Simulation summary

Crystal	Space group	Method	Remark	Bulk modulus [GPa]
PbGe₆S₂Se₅	C2/m	PET-MAD-S 1.6 (machine-learned potential)	-	39
NpPd₂Si₂	I4/mmm	DFT-PBEsol	not the ground state	150
Zr₂V₄Mo₂Si₃Ge	C2	PET-OMAD-S (machine-learned potential)	-	164
CuSbTe₃	Cmc2₁	MACE-MPA-0 (machine-learned potential)	-	37
NaCdSi	P4/nmm	MACE-MPA-0 (machine-learned potential)	-	33
Co₄Al₃Ge	Pmmm	PET-OMat-S (machine-learned potential)	-	170
LiCuSe	P6₃/mmc	DFT-r2SCAN	-	49
Hf₃NbN	Pm3̄m	DFT-r2SCAN	-	175
YHfPt6	P4/mmm	DFT-PBEsol	-	223
Y3HfO	Pm-3m	SevenNet-l3i5 (machine-learned potential)	-	89
SrScF₅	Immm	PET-MAD-S 1.6 (machine-learned potential)	-	70
Nb₄O₅	I4/m	MACE-MPA-0 (machine-learned potential)	-	194
Hg2Zn3SSe4	R3m	MACE-MPA-0 (machine-learned potential)	-	51
Ni₄Ag₃In₃	P2/m	DFT-PBEsol	-	117
Ba₂AlNbO₆	Fm3̄m	SevenNet-l3i5 (machine-learned potential)	-	160
Zn₆STeSe₄	C2/m	PET-MAD-S 1.6 (machine-learned potential)	-	69